Calculations on Fe on the Ir site (site 2 of 2) in RuIr$_{3}$ [#139] (on 1 of 24 sublattice sites) with TM (remark: doubtful) yield a net magnetic moment of the simulation cell (spin only) of 2.498 μB.
Calculations on CuMnNiGeO6 [R3] with optPBE-vdW (remark: not the ground state) yield a total magnetic moment per atom of 0.5 μ_B/atom.
Calculations on Si on the Co site in Ta$_{2}$Co [#140] (on 1 of 8 sublattice sites) with PET-OMat-S (machine-learned potential) yield a substitution energy of -0.8 eV.
Calculations on ordered Sr$_{0.8}$Ca$_{0.2}$Te [#139] with DFT (LDA) yield a calculated smallest valence-to-conduction band gap at the same k-point of 2.008 eV.
Calculations on a neutral In vacancy (next to 1 In and 3 Se) in In$_{2}$Ga$_{2}$SSe$_{3}$ [#156] (32 atoms per supercell) with r2SCAN+D3(BJ) (remark: doubtful: the moment doesn't fit the electron count, so bands are partly filled on this k-mesh) yield a net magnetic moment of the simulation cell (spin only) of 0.780 μB and a highest spin magnetic moment among all atomic sites of 0.171 μB.
Calculations on Rh substituting for Ge in Cu2GeS3 [Imm2] (1 in 5) with DFT (LDA) yield an electronic density of states near the Fermi level (within about 0.4 eV) of 0.255 states/eV per atom.
With rSCAN, we obtain for K on the Cs site (14-fold site) in Cs$_{3}$PtH$_{5}$ [#127] (on 1 of 12 sublattice sites) (remark: doubtful: it includes the strain energy of another functional's geometry) a substitution energy of 0.3 eV.
With HSE12s, we obtain for the (010) K$_{2}$HSBr surface [#11] (thickness t = 14.4 Å) a calculated smallest valence-to-conduction band gap at the same k-point of 4.108 eV.
With optB88-vdW, we obtain for Cl on the S site (site 4 of 6) in ScSb$_{3}$S$_{6}$ [#11] (on 1 of 24 sublattice sites) (remark: doubtful: it includes the strain energy of another functional's geometry) a substitution energy of -0.2 eV.
Calculations on Ti$_{3}$Pt [#223] with BLYP yield an electronic density of states near the Fermi level (within about 0.4 eV) of 1.291 states/eV per atom.
Calculations on Nb5Ru6Pd [Immm] with DFT-PBEsol yield an electronic density of states near the Fermi level (within about 0.4 eV) of 0.775 states/eV per atom.
Calculations on Ge substituting for Si (site 3 of 3) in Mn3Fe8Si5 [Pm-3m] (20% Ge) with MS-PBEl yield an electronic density of states near the Fermi level (within about 0.4 eV) of 0.522 states/eV per atom, a near-E$_{F}$ spin polarization of 96.71 %, a net magnetic moment of the simulation cell (spin only) of 9.001 μB and a highest spin magnetic moment among all atomic sites of 2.841 μB.